First-principles data

Calculations on Ga-site Cr in GaAs (at the chemical-potential limit giving the lowest formation energy, Δμ(Cr) = -0.75 eV, Δμ(Ga) = -0.86 eV (elemental references)) with r²SCAN with HSE06 band edges (remark: not checked against measurements) yield a defect formation energy ΔHD,q (q = +1, EF = EV) of 1.14 eV, a defect formation energy ΔHD,q (q = 0, EF = EV) of 1.42 eV, a defect formation energy ΔHD,q (q = -1, EF = EV) of 2.23 eV, a defect formation energy ΔHD,q (q = -2, EF = EV) of 3.90 eV and a formation energy ΔEf with the Fermi level at the center of the bandgap of 1.42 eV.
Calculations on a C atom (bonded to H and 2 C, and to Si of the surface) of intact adsorbed Pt(MeCp)Me3 on clean Si(100)-p(2×2) surface with asymmetric dimers (adsorbed at a surface density of 0.85 × 10¹⁴ per cm²) with r²SCAN ΔSCF on r²SCAN+rVV10 geometries (remark: not checked against measurements; partly dissociated, with a bond stretched by over 18%; at best metastable, as a reacted form is lower) yield a core-level C 1s binding-energy shift (relative to C bonded to H, 2 C and Pt in gaseous Pt(MeCp)Me3, 1.41, 1.43 and 2.33 Å from its heavy neighbours) of -0.68 eV, an initial-state part of the C 1s shift (relative to C bonded to H, 2 C and Pt in gaseous Pt(MeCp)Me3, 1.41, 1.43 and 2.33 Å from its heavy neighbours) of 0.78 eV and a final-state (screening) part of the C 1s shift (relative to C bonded to H, 2 C and Pt in gaseous Pt(MeCp)Me3, 1.41, 1.43 and 2.33 Å from its heavy neighbours) of -1.46 eV.